{"compound": "single C atom on suspended graphene containing a Stone–Wales defect", "method": "rev-vdW-DF2 on r2SCAN+rVV10 geometries", "remark": "r2SCAN+rVV10 missed the one such barrier measured; bonds of the sheet break open; a trap on the path costs more to leave; only between two bound sites, not for getting free; leaving the opening costs more; changing places with one of the sheet's atoms may be far easier; partly strain, at r2SCAN+rVV10's lattice constant", "activation energy for crossing the sheet from the site where it lands [eV]": 0.37}
{"compound": "aminated monoclinic HfO2(001), with 3.8 bridging NH2 and 3.8 bridging OH per nm²", "system": "surface O atom (bonded to 2 Hf, and to B of the adsorbate; 0.2 Å below the adsorbate-free surface's top heavy atom) beside intact adsorbed BCl3, coverage 0.95 per nm²", "method": "r2SCAN+rVV10", "remark": "the surface is metastable, as it has a lower form", "smallest bonded O–Hf distance [angstrom]": 2.16, "maximum O–Hf bond length [angstrom]": 2.17, "surface–adsorbate O–B bond length [angstrom]": 1.41}
{"compound": "rhombohedral MoS2", "system": "Ba_Mo defect", "method": "DD-RSH-CAM", "remark": "this charge state isn't settled", "r_min(Ba–S), charge state q = -3 [angstrom]": 2.74, "displacement of Ba from the lattice site in charge state -3 [angstrom]": 0.48}
{"compound": "perovskite BaZrO3 with 2 Nd for Ba and 1 Ba vacancy in 8 formula units", "system": "lowest arrangement found, stress-free, space group Pmm2, pseudocubic axes a ≤ b ≤ c", "method": "DFT (LDA)", "remark": "the same calculation in PBEsol on the r2SCAN+rVV10 structure missed its lab check", "high-frequency dielectric constant along a": 4.82, "ε∞ (E ∥ b)": 4.90, "optical permittivity ε∞ along c": 4.89}
{"compound": "a-SiO2 functionalized with OH at 4.1 groups/nm²", "system": "surface O atom (bonded to Si, and to Ge of the adsorbate; 0.3 Å below the adsorbate-free surface's top heavy atom; one of 2 alike) beside the adsorbed product of the step O-H* + O-GeH3* → (O)2GeH2* + H2 (earlier: Ge2H6 binds at O-H and loses GeH3 as GeH4; GeH3 = germyl), areal coverage of 0.69 per square nanometer", "method": "PBEsol ΔSCF on r2SCAN+rVV10 geometries", "remark": "its lab check passed, but had no case like this; one small patch, and a learned potential made the glass; the surface is metastable, as it has a lower form; the product may have lower forms", "binding energy Eb of the oxygen 1s level with respect to the vacuum level of the surface without adsorbates (calibrated to one measured line) [eV]": 537.82, "EB(O 1s) − EB(substrate O 1s) [eV]": -0.34}
{"compound": "theta-Al2O3", "space_group": "C2/m", "system": "vacancy of Al, on the Al site with 4 O neighbours at a mean 1.77 Å, net spin 3 μB at charge 0 and 2 μB at charge -1", "method": "HISS + one-dimensional multiphonon theory with HSE06 coupling", "remark": "the spin is unsure; from an extrapolated curve; near or past the s-wave limit, so it only shows fast capture; such values missed their lab check badly, and real capture can be far faster", "σp (direct multiphonon, 300 K, q = -1) [cm²]": 3.9e-13}
{"compound": "ordered Mg0.75Cd0.25Te", "space_group": "No. 215", "system": "In_Mg defect, atomically ordered alloy", "method": "r2SCAN+rVV10", "remark": "this charge state isn't settled", "r_min(In–Te), charge state q = 0 [angstrom]": 2.97, "displacement of In from the lattice site in charge state 0 [angstrom]": 0.01}
{"compound": "Si–N bond cleavage in Si(NH2)3-NH2 (silicon nitride cluster model) via acid hydrolysis with aqueous H3O⁺", "system": "2 additional explicit waters, etchant concentration 1 mol/L, associative mechanism, alternative to the lowest-energy path located", "method": "LC-ωPBE-D3(BJ)/SMD//B3LYP-D4", "remark": "this method missed its lab check; ωB97M-V's Si-N barriers are far below those from measured etch rates", "Gibbs free energy barrier at 25 °C (largest rise from the reactants or any preceding minimum) [kJ mol⁻¹]": 39.0}